Calculated properties

Ca5MgS6(010) (space group C2/m), slab thickness = 17.7 Å by r2SCAN+D4 → electron affinity (EA) 1.82 eV
3R-WS2 (space group R3m), sheet, 4 layers by LDA (remark: doubtful) → electron affinity (EA) 4.35 eV
PtS2 (space group R-3m), sheet, 1 layer by TASK → electron affinity (EA) 4.28 eV
In2S2Se (space group R-3m), two-dimensional crystal, 1L by r2SCAN+D4 → electron affinity (EA) 5.81 eV
CaInBr3(110) (space group Cmcm), slab thickness = 8.0 Å by optB86b-vdW → electron affinity (EA) 3.12 eV
Sn3TeSeS4, two-dimensional crystal by HSE03 (remark: doubtful) → electron affinity (EA) 4.96 eV
LaFeF6(001) (space group Fm-3m), slab thickness = 12.8 Å by PBEsol → electron affinity (EA) 6.02 eV
KIrS2(11-20) (space group P-3m1), slab thickness = 11.0 Å by HSE06 → electron affinity (EA) 2.50 eV
MgPbSnSe3(11-20) (space group P3m1), slab thickness = 8.3 Å by mTASK → electron affinity (EA) 2.23 eV
Cd5S2Se3(100) (space group I-4m2), slab thickness = 8.5 Å by SCAN+rVV10 → electron affinity (EA) 4.28 eV
CaZnSi(11-20) (space group P63/mmc), slab thickness = 10.4 Å by HSE06 (remark: doubtful: this k-mesh is coarse for a metal) → electron affinity (EA) 3.52 eV
CaLa2ZrO6(11-20) (space group R-3), slab thickness = 6.0 Å by PBEsol (remark: doubtful: this method may have relaxed the cell to another structure than the given one) → electron affinity (EA) 2.07 eV